amorphous InGaZnO4, In atom (bonded to 6 O; 3.09 Å from the defect) at an O vacancy holding one H (charge -1; as H on metal; the missing O was bonded to 3 In and 1 Zn; nearest metals Zn at 1.6 Å, In at 1.9 Å, In at 2.4 Å, In at 2.4 Å and Ga at 3.5 Å) by LAK on r²SCAN geometries (remark: such values missed their lab check, which had only other elements; a learned potential made the glass; metals trap two of the electrons, and in HSE06 such forms are almost never as stable as charge +1) -> ¹¹⁵In quadrupolar coupling constant C_Q 276 MHz
a-In–Ga–Zn–O with cation ratio In:Ga:Zn = 3:1:2, In atom (bonded to 5 O at 2.07 to 2.34 Å), sample 3, generated by quenching, no defect introduced by r²SCAN with semicore states (remark: such values missed their lab check, which had only other elements; a learned potential made the glass) -> ¹¹⁵In quadrupolar coupling constant C_Q -151 MHz
a-In–Ga–Zn–O with cation ratio In:Ga:Zn = 5:1:6, In atom (bonded to 6 O; 3.01 Å from the defect) at interstitial H (charge +1; as a hydroxyl; nearest metals Zn at 2.3 Å, In at 2.4 Å, In at 2.5 Å, Zn at 2.6 Å and In at 3.0 Å) by HSE06 on r²SCAN geometries (remark: such values missed their lab check, which had only other elements; a learned potential made the glass; the sign means little, as η is near 1) -> ¹¹⁵In quadrupolar coupling constant C_Q 212 MHz
a-In–Ga–Zn–O with cation ratio In:Ga:Zn = 2:1:2, In atom (bonded to 6 O at 2.13 to 2.26 Å), sample 3, generated by quenching, no defect introduced by r2SCAN (remark: such values missed their lab check, which had only other elements; a learned potential made the glass) -> ¹¹⁵In quadrupolar coupling constant C_Q -188 MHz, asymmetry parameter η of the electric field gradient tensor 0.24
a-In–Ga–Zn–O with cation ratio In:Ga:Zn = 2:1:1, In atom (bonded to 6 O; 3.84 Å from the defect) at an O vacancy holding one H (charge -1; as H on metal; the missing O was bonded to 2 In and 2 Zn; nearest metals Zn at 1.5 Å, Zn at 2.1 Å, In at 2.5 Å, In at 2.5 Å and In at 2.9 Å) by r2SCAN (remark: such values missed their lab check, which had only other elements; a learned potential made the glass; it may ionize in a larger cell; metals trap two of the electrons, and in HSE06 such forms are almost never as stable as charge +1; includes a lasting rearrangement of the glass) -> ¹¹⁵In quadrupolar coupling constant C_Q 265 MHz, asymmetry parameter η of the electric field gradient tensor 0.48
amorphous In-Ga-Zn oxide (In:Ga:Zn = 4:1:1), In atom (bonded to 5 O; to 6 O without the defect; 2.49 Å from the defect) at interstitial H (charge -1; as a hydroxyl; nearest metals In at 2.4 Å, Zn at 2.5 Å, In at 2.5 Å, In at 2.8 Å and In at 2.9 Å) by HSE06 on r²SCAN geometries (remark: such values missed their lab check, which had only other elements; a learned potential made the glass; metals trap two of the electrons, and in HSE06 such forms are almost never as stable as charge +1; includes a lasting rearrangement of the glass; the sign means little, as η is near 1) -> ¹¹⁵In quadrupolar coupling constant C_Q -195 MHz
a-In–Ga–Zn–O with cation ratio In:Ga:Zn = 1:1:2, In atom (bonded to 4 O; 3.81 Å from the defect) at an O vacancy (charge 0; the missing O was bonded to 2 Ga and 1 Zn; nearest metals Ga at 1.6 Å, Ga at 1.6 Å, Zn at 2.4 Å, Zn at 3.2 Å and Zn at 3.6 Å) by r2SCAN (remark: such values missed their lab check, which had only other elements; a learned potential made the glass) -> ¹¹⁵In quadrupolar coupling constant C_Q -181 MHz, asymmetry parameter η of the electric field gradient tensor 0.47
indium gallium oxide (amorphous, 1 In per 1 Ga), In atom (bonded to 4 O; to 5 O without the defect; 3.55 Å from the defect) at an O vacancy holding two H (charge +2; as one H on metal and a hydroxyl; the missing O was bonded to 1 In and 2 Ga; nearest metals Ga at 1.8 Å, Ga at 1.9 Å, In at 2.4 Å, Ga at 3.4 Å and In at 3.8 Å) by HSE06 on r²SCAN geometries (remark: such values missed their lab check, which had only other elements; a learned potential made the glass; the sign means little, as η is near 1) -> ¹¹⁵In quadrupolar coupling constant C_Q -302 MHz
amorphous In2O3, In atom (bonded to 6 O at 2.11 to 2.31 Å) (the 2nd highest in coupling of 3 such), defect-free, quenched sample 3 by LAK on r²SCAN geometries (remark: such values missed their lab check, which had only other elements; a learned potential made the glass; the sign means little, as η is near 1) -> ¹¹⁵In quadrupolar coupling constant C_Q 193 MHz
a-In–Ga–Zn–O with cation ratio In:Ga:Zn = 5:1:3, In atom (bonded to 5 O; 3.65 Å from the defect) at an O vacancy (charge 0; the missing O was bonded to 3 In and 1 Zn; nearest metals Zn at 1.6 Å, In at 2.0 Å, In at 2.2 Å, In at 2.4 Å and In at 3.6 Å) by r2SCAN (remark: such values missed their lab check, which had only other elements; a learned potential made the glass; it may ionize in a larger cell) -> ¹¹⁵In quadrupolar coupling constant C_Q -349 MHz, asymmetry parameter η of the electric field gradient tensor 0.45
amorphous In-Ga-Zn oxide (In:Ga:Zn = 4:2:3), In atom (bonded to 6 O at 2.05 to 2.33 Å), defect-free, quenched sample 2 by r²SCAN with semicore states (remark: such values missed their lab check, which had only other elements; a learned potential made the glass) -> ¹¹⁵In quadrupolar coupling constant C_Q -248 MHz
indium gallium oxide (amorphous, 1 In per 2 Ga), In atom (bonded to 6 O; 3.03 Å from the defect) at an O vacancy holding one H (charge -1; as H on metal; the missing O was bonded to 2 In and 1 Ga; nearest metals Ga at 1.5 Å, In at 2.0 Å, In at 2.4 Å, Ga at 3.0 Å and Ga at 3.4 Å) by r2SCAN (remark: such values missed their lab check, which had only other elements; a learned potential made the glass; metals trap two of the electrons, and in HSE06 such forms are almost never as stable as charge +1) -> ¹¹⁵In quadrupolar coupling constant C_Q 156 MHz, asymmetry parameter η of the electric field gradient tensor 0.55